First-principles data

Calculations on a Zn_La center in hexagonal La2O3 [P-3m1, no. 164] (charge +2, spin 3/2, about C3v symmetry, nucleus: La with 7 O at 2.32 to 2.78 Å, 5.33 Å from the atom with the most spin, mean of 3 alike) with DD-PBE0 on HSE06 geometries (remark: a lower, rearranged state exists; the ground state is unsure; the isotropic part lacks core polarization) yield an isotropic HFCC for lanthanum-139 of 1.03 MHz and an anisotropic HF constant b of ¹³⁹La (defined by A∥ = a + 2b) of 0.48 MHz.